Calculated properties

HfSi3C4 (P3m1), at 10 GPa by PBE -> average volume per atom 11.3 Å3/atom
lithium silver fluoride (Li₂AgF₆) (Cmmm, #65) by PBEsol -> formation energy from the elements -1.75 eV per atom
CuMgHBr₂ (P2/m, #10) by PBE+U -> average electron effective mass 0.47 m_e
lithium gallium selenide (LiGaSe₂) (Ama2, #40) by r2SCAN (remark: doubtful: it includes the strain energy of another functional's geometry) -> relative energy vs. I4̄2d ordering 61.63 meV/atom
molybdenum phosphide (MoP₂) (C2/m, #12), uniaxial [010] strain of +1% by LDA -> average volume per atom 14.3 Å3/atom
NaAg₂PS₄ (I4̄2m, #121), uniaxial [001] strain of -2.4% by MACE-MPA-0 (machine-learned potential) -> elastic strain energy 0.560 meV/atom, stress along the uniaxial loading direction (positive for tension) -0.324 GPa
iron cobalt boride (FeCoB₂) (Pmc2₁, #26), biaxial ε∥ = -2.4%, (001) plane by PBEsol -> net magnetization 0.28 μB/atom
bismuth aluminum oxide (Bi₃AlO₆) (R3, #146) by optB86b-vdW -> average electron effective mass 1.46 m_e
ZrSSe (P3̄m1, #164) by GFN1-xTB (tight binding) (remark: doubtful: it relaxed to a cell whose proportions differ from the given one's by over 8%) -> average volume per atom 22.9 Å3/atom
gallium aluminum nitride (Ga₂AlN₃) (Imm2, #44), uniaxial [010] strain of -1% by r2SCAN -> static dielectric constant κ 9.1
Cs₃Cl₂Br (Immm, #71), uniaxial [100] strain of -2.4% by PBEsol -> elastic strain energy 0.990 meV/atom, stress along the uniaxial loading direction (positive for tension) -0.280 GPa
ZrSiTe (P4/nmm, #129), uniaxial [110] strain of -1% by r2SCAN+rVV10 (remark: doubtful: it relaxed to a cell whose proportions differ from the given one's by over 8%) -> lowest zone-center optical phonon frequency (negative if imaginary) 72.69 cm-1